Computed values

Crystal & System & Method & Remark & log10 of the equilibrium fractional coverage of the molecular (non-dissociated) precursor state at 250 °C, ignoring its reactions \\
\hline
TiN(111), with a full layer of O in the places of the next N, and H on one O in three, carrying the product of O-H* + Ru(dmbd)(CO)3 → O-Ru(CO)3(dmbd·H)* & H2 adsorbed, 0.93 nm² cell, gas at 10 Pa & transition-state theory on optB88-vdW//r2SCAN+rVV10 & not checked against measurements; includes a rearrangement of the surface & -9.5 \\